First-principles data

When Zr$_3$Ni$_4$Sb$_4$ [I-42m] is calculated with PBEsol, the formation energy is -0.7 eV per atom.
We ran r2SCAN on Sc$_5$Te$_2$ [Cmcm] (spin polarisation off) and found that its formation energy is -0.7 eV per atom.